Calculated properties

1. α-cristobalite SiO2(101) slab with single (Q3) silanols at a coverage of 4.9 nm⁻², C atom (in C2H6AlO; bonded to 3 H and C) of the adsorbed product of the step O-AlEt2* + H2O → O-AlEt(OH)* + C2H6 (earlier: AlEt3 monomer binds at O-H and loses Et as C2H6), surface concentration Γ = 0.61 nm⁻²: HSE06 ΔSCF on r2SCAN+rVV10 geometries (remark: its lab check passed, but had no case like this; the product may have lower forms) C 1s core ionization energy (relative to the vacuum level of the surface with no adsorbate, calibrated using one experimental peak) 289.83 eV
2. [Cr(H2PO4)(H2O)5]²⁺(aq) ⇌ [Cr(HPO4)(H2O)5]⁺(aq) + H⁺(aq), ligand, in any protonation state: phosphate: r2SCAN-D4/SMD//B3LYP-D4 with 12 explicit outer waters (remark: the same calculation in ωB97M-V/SMD missed its lab check; the method's mean absolute error on like measurements is 2.6 log units) −log₁₀ K_a (T = 25 °C) -3.8
3. loss of H⁺ from the neutral complex [Zr(H3SiO4)(OH)3(H2O)2] to give [Zr(H3SiO4)(OH)4(H2O)]⁻ in water, ligand, in any protonation state: silicate: DLPNO-CCSD(T)/CBS//B3LYP-D4 plus ωB97M-V/SMD solvation with no outer waters and a literature proton hydration energy (remark: the same calculation in ωB97M-V/SMD missed its lab check; the method's mean absolute error on like measurements is 4.4 log units) −log₁₀ K_a (T = 25 °C) 9.8
4. free pair of neutral sodium and titanium atoms, zero of energy at infinitely separated atoms, lowest electronic state obtained: scalar-relativistic MP2 (remark: not checked against measurements) interaction potential at an internuclear distance of 0.125 Å 11901.0 eV, interaction potential at an internuclear distance of 0.15 Å 8657.1 eV, interaction potential at an internuclear distance of 0.2 Å 4963.4 eV, interaction potential at an internuclear distance of 0.25 Å 3102.0 eV, interaction potential at an internuclear distance of 0.3 Å 2089.1 eV, interaction potential at an internuclear distance of 0.35 Å 1489.3 eV